Computed values

harmonic transition-state theory on rev-vdW-DF2 predicts that the reaction Si2H6* → SiH3SiH2* + H* on Rh(111) precovered with 2.5 Me-amd per nm² (1.57 nm² cell, Me-amd: N,N'-dimethylacetamidinate) (remark: this method missed its lab check on clean surfaces' barriers; an adsorbate has partly split; the saddle has no imaginary mode on a rigid slab; the saddle is mainly another motion than the bond's breaking; further bonds break past the saddle) has a log₁₀(k_−1/s⁻¹), reverse step, per site with θ = 1 for each reacting adsorbate, T = 300 °C of -26.1.

harmonic transition-state theory on optB88-vdW//rev-vdW-DF2 gives the elementary step HCHO(ad) → HCO(ad) + H(ad) on acac-modified Ir(111) (ligand density 3.1 nm⁻²) (1.61 nm² cell, acac: acetylacetonate) (remark: the same calculation in rev-vdW-DF2 missed its lab check on clean surfaces' barriers; the layer rearranges into a lower form than its reference; the layer has a lower arrangement that the search missed; the layer rearranges into a higher form than its reference, and a lower one may exist; the search may have missed a lower arrangement of the layer; the saddle is mainly another motion than the bond's breaking) a log₁₀(k_−1/s⁻¹), reverse step, per site with θ = 1 for each reacting adsorbate, T = 300 °C of 7.7.

harmonic transition-state theory on RPBE//rev-vdW-DF2 predicts that RuO$_3$(OH)* → RuO$_4$* + H* on Ru(10$\bar{1}$1) (remark: the barrier may be far too high, as the path may not begin at the reactant's lowest pose) has a log₁₀(k_−1/s⁻¹), reverse step, per site with θ = 1 for each reacting adsorbate, T = 300 °C of -1.0.

harmonic transition-state theory on rev-vdW-DF2 predicts that the reaction SiH2Cl2* → SiHCl2* + H* on Si-terminated Mo3Si(110) precovered with 3.7 PF3 per nm² (1.35 nm² cell) (remark: this method missed its lab check on clean surfaces' barriers; the layer rearranges into a higher form than its reference, and a lower one may exist) has a log₁₀(k_−1/s⁻¹), reverse step, per site with θ = 1 for each reacting adsorbate, T = 300 °C of 9.2 and a log10 of the unblocked reaction probability per gas-surface encounter at 300 °C (no blocking by the layer) of 0.0.